ErAl3C3 (P63/mmc) by DFT (r2SCAN) (remark: 4f moments left out) → magnetic moment per atom 0.0 μ_B/atom
MnCl3 (C2/c) by r2SCAN+U+rVV10 → magnetic moment per atom 1.0 μ_B/atom
GeNBr (Pca21) by r2SCAN+rVV10 → magnetic moment per atom 0.0 μ_B/atom
AgZn2InTe4 (I-42m) by hybrid DFT (HSE06) → magnetic moment per atom 0.0 μ_B/atom
Ti2MoIr3Ga3 (R-3c) by DFT-PBE → magnetic moment per atom 0.0 μ_B/atom
SrS (Pm-3m) by DFT (r2SCAN) → magnetic moment per atom 0.0 μ_B/atom
GdRh2Pb (Fm-3m) by DFT (r2SCAN) → magnetic moment per atom 2.0 μ_B/atom
Rb2AuAs (Cmcm) by DFT-PBE → magnetic moment per atom 0.0 μ_B/atom
T-YNbO4 by DFT (r2SCAN) → magnetic moment per atom 0.0 μ_B/atom
portlandite (CaO2H2) by DFT-PBE → magnetic moment per atom 0.0 μ_B/atom
Ti2CO (R-3m) by DFT-PBE → magnetic moment per atom 0.0 μ_B/atom
Ca2Ir6Pt3B6 (C222) by DFT (r2SCAN) → magnetic moment per atom 0.0 μ_B/atom